Simulation summary

crystal, case, method, remark, O 1s BE shift (initial state only) vs. mean O BE of the defect-free film [eV], change in the atom's initial-state O 1s binding energy on introducing the defect [eV]
amorphous In-Ga-Zn oxide (In:Ga:Zn = 1:2:1), "O atom (bonded to 3 Ga and 1 Zn; to 3 Ga without the defect; 2.39 Å from the defect) at an O vacancy (charge +2; the missing O was bonded to 2 Ga and 2 Zn; nearest metals Ga at 2.1 Å, Zn at 2.2 Å, Zn at 2.5 Å, Ga at 2.6 Å and Ga at 3.4 Å)", r2SCAN meta-GGA, "not checked against measurements; a learned potential made the glass; without the cell's charged background, about 0.2 eV higher per unit of positive charge; with the core hole its sign may differ", 0.80, 0.71
amorphous In-Ga-Zn oxide (In:Ga:Zn = 1:3:2), "O atom (bonded to 1 In, 1 Ga and 1 Zn; to 2 In and 1 Ga without the defect; 3.60 Å from the defect) at an O vacancy (charge 0; the missing O was bonded to 2 In, 1 Ga and 1 Zn; nearest metals In at 1.8 Å, Zn at 1.9 Å, In at 2.3 Å, Zn at 3.2 Å and Ga at 3.2 Å)", r2SCAN meta-GGA, not checked against measurements; a learned potential made the glass; includes a lasting rearrangement of the glass; with the core hole its sign may differ, -0.12, -0.13
amorphous In2O3, "O atom (bonded to 4 In; 2.66 Å from the defect) at an O vacancy with one H 2.8 Å away (charge -1; as H on metal; the missing O was bonded to 4 In; the metals nearest to the vacant site are In at 1.8 Å, In at 2.1 Å, In at 2.1 Å, In at 2.6 Å and In at 3.7 Å)", r2SCAN meta-GGA, "not checked against measurements; a learned potential made the glass; it may ionize in a larger cell; metals trap two of the electrons, and in HSE06 such forms are almost never as stable as charge +1; without the cell's charged background, about 0.2 eV higher per unit of positive charge; with the core hole its sign may differ", 0.38, 0.23
amorphous indium gallium zinc oxide with an atomic ratio of In:Ga:Zn = 3:2:1, "O atom (bonded to 2 In and 1 Ga; 3.26 Å from the defect) at an O vacancy holding one H (charge +1; as H on metal; the missing O was bonded to 3 In; nearest metals In at 2.0 Å, In at 2.5 Å, In at 3.2 Å, In at 3.3 Å and Ga at 3.5 Å)", r2SCAN meta-GGA, "not checked against measurements; a learned potential made the glass; without the cell's charged background, about 0.2 eV higher per unit of positive charge; with the core hole its sign may differ", 0.02, -0.06
amorphous indium-zinc oxide (1:2 In:Zn), "O atom (bonded to 2 In and 3 Zn; 3.58 Å from the defect) at interstitial H (charge +1; as a hydroxyl; nearest metals Zn at 2.5 Å, Zn at 2.5 Å, Zn at 2.7 Å, Zn at 2.7 Å and In at 2.8 Å)", r2SCAN meta-GGA, "not checked against measurements; a learned potential made the glass; without the cell's charged background, about 0.2 eV higher per unit of positive charge; with the core hole its sign may differ", -0.53, -0.07
amorphous indium-gallium oxide (3:1 In:Ga), "O atom (bonded to 3 In; 3.72 Å from the defect) at an O vacancy (charge +2; the missing O was bonded to 2 In and 2 Ga; nearest metals Ga at 2.2 Å, Ga at 2.3 Å, In at 2.3 Å, In at 2.4 Å and Ga at 3.6 Å)", r2SCAN meta-GGA, "not checked against measurements; a learned potential made the glass; without the cell's charged background, about 0.2 eV higher per unit of positive charge; with the core hole its sign may differ", -0.10, 0.20
amorphous gallium-zinc oxide (2:1 Ga:Zn), "O atom (of a hydroxyl; neighbours Ga at 1.87 Å (which has 4 O), Ga at 2.03 Å (5 O); H at 0.971 Å; 0.97 Å from the defect) at interstitial H (charge -1; as a hydroxyl; nearest metals Ga at 2.4 Å, Ga at 2.6 Å, Ga at 2.8 Å, Ga at 2.9 Å and Ga at 3.1 Å)", r2SCAN meta-GGA, "not checked against measurements; a learned potential made the glass; metals trap two of the electrons; without the cell's charged background, about 0.2 eV higher per unit of positive charge; with the core hole its sign may differ", 0.93, 0.82
a-InGaZnO4 obtained at a quenching rate of 3 K ps⁻¹, "O atom (bonded to 2 Ga and 1 Zn; 3.51 Å from the defect) at interstitial H (charge -1; as a hydroxyl; nearest metals Ga at 2.4 Å, Ga at 2.4 Å, Zn at 2.6 Å, Ga at 3.2 Å and Ga at 3.3 Å)", r2SCAN meta-GGA, "not checked against measurements; a learned potential made the glass; it may ionize in a larger cell; metals trap two of the electrons, and in HSE06 such forms are almost never as stable as charge +1; without the cell's charged background, about 0.2 eV higher per unit of positive charge; with the core hole its sign may differ", 0.15, 0.05
a-Ga2O3, "O atom (bonded to 3 Ga; 2.96 Å from the defect) at an O vacancy holding one H (charge +1; as H on metal; the missing O was bonded to 3 Ga; nearest metals Ga at 1.7 Å, Ga at 1.9 Å, Ga at 2.3 Å, Ga at 3.0 Å and Ga at 3.7 Å)", r2SCAN meta-GGA, "not checked against measurements; a learned potential made the glass; without the cell's charged background, about 0.2 eV higher per unit of positive charge; with the core hole its sign may differ", 0.43, 0.21
amorphous indium gallium zinc oxide with an atomic ratio of In:Ga:Zn = 2:3:1, "O atom (neighbours Ga at 1.82 Å (which has 4 O), Ga at 1.86 Å (4 O), In at 2.19 Å (5 O); 3.24 Å from the defect) at an O vacancy holding one H (charge -1; as H on metal; the missing O was bonded to 1 In, 1 Ga and 2 Zn; nearest metals Zn at 1.8 Å, Zn at 1.9 Å, Ga at 2.1 Å, In at 2.4 Å and In at 3.4 Å)", r2SCAN meta-GGA, "not checked against measurements; a learned potential made the glass; metals trap two of the electrons, and in HSE06 such forms are almost never as stable as charge +1; without the cell's charged background, about 0.2 eV higher per unit of positive charge; with the core hole its sign may differ", 0.08, -0.69
amorphous gallium-zinc oxide (1:1 Ga:Zn), "O atom (bonded to 1 Ga and 3 Zn; 3.79 Å from the defect) at an O vacancy (charge 0; the missing O was bonded to 2 Ga and 1 Zn; nearest metals Ga at 1.4 Å, Zn at 1.8 Å, Ga at 2.0 Å, Zn at 3.1 Å and Zn at 3.2 Å)", r2SCAN meta-GGA, not checked against measurements; a learned potential made the glass; with the core hole its sign may differ, 0.15, -0.23
amorphous indium gallium zinc oxide with an atomic ratio of In:Ga:Zn = 5:1:6, "O atom (bonded to 4 Zn; 3.37 Å from the defect) at interstitial H (charge -1; as H on metal; nearest metals Zn at 1.6 Å, Zn at 1.7 Å, In at 3.1 Å, In at 3.4 Å and Zn at 3.4 Å)", r2SCAN meta-GGA, "not checked against measurements; a learned potential made the glass; usually not the lowest form at this charge; includes a lasting rearrangement of the glass; without the cell's charged background, about 0.2 eV higher per unit of positive charge; with the core hole its sign may differ", 0.53, -0.04
amorphous indium-gallium oxide (1:2 In:Ga), "O atom (bonded to 2 In and 1 Ga; 2.92 Å from the defect) at an O vacancy holding two H (charge 0; as two H on metals; the missing O was bonded to 3 Ga; nearest metals Ga at 1.9 Å, Ga at 2.3 Å, Ga at 2.7 Å, Ga at 3.0 Å and Ga at 3.3 Å)", r2SCAN meta-GGA, not checked against measurements; a learned potential made the glass; includes a lasting rearrangement of the glass; with the core hole its sign may differ, -0.29, -0.28
amorphous indium gallium zinc oxide with an atomic ratio of In:Ga:Zn = 2:1:1, "O atom (bonded to 4 In; 3.11 Å from the defect) at an O vacancy (charge 0; the missing O was bonded to 3 In and 1 Zn; nearest metals Zn at 1.5 Å, In at 2.1 Å, In at 2.1 Å, In at 2.6 Å and In at 3.5 Å)", r2SCAN meta-GGA, not checked against measurements; a learned potential made the glass; it may ionize in a larger cell; with the core hole its sign may differ, 0.61, -0.14
amorphous indium-zinc oxide (5:1 In:Zn), "O atom (bonded to 3 In and 1 Zn; 3.66 Å from the defect) at an O vacancy with one H 2.8 Å away (charge -1; as H on metal; the missing O was bonded to 2 In and 1 Zn; the metals nearest to the vacant site are In at 1.8 Å, Zn at 1.9 Å, In at 2.5 Å, Zn at 2.7 Å and In at 3.6 Å)", r2SCAN meta-GGA, "not checked against measurements; a learned potential made the glass; it may ionize in a larger cell; metals trap two of the electrons, and in HSE06 such forms are almost never as stable as charge +1; without the cell's charged background, about 0.2 eV higher per unit of positive charge; with the core hole its sign may differ", -0.10, -0.41
amorphous indium gallium zinc oxide with an atomic ratio of In:Ga:Zn = 10:1:1, "O atom (bonded to 2 In and 1 Ga; 2.89 Å from the defect) at an O vacancy with one H 2.5 Å away (charge -1; as H on metal; the missing O was bonded to 2 In and 1 Ga; the metals nearest to the vacant site are In at 1.4 Å, Ga at 1.6 Å, In at 2.2 Å, In at 3.2 Å and In at 3.5 Å)", r2SCAN meta-GGA, "not checked against measurements; a learned potential made the glass; metals trap two of the electrons, and in HSE06 such forms are almost never as stable as charge +1; without the cell's charged background, about 0.2 eV higher per unit of positive charge; with the core hole its sign may differ", 0.17, 0.12